Simulation summary

tetragonal InS (space group I4/mcm, tetragonal); HSE06; calculated band gap 0.74 eV [experimental value: InS (orthorhombic, Pnnm): band gap = 2.07 eV (4.2 K)]
Nb2Co3Sn (space group P63/mmc), (10-10) surface, 12.9 Å film; r2SCAN; calculated band gap 0.00 eV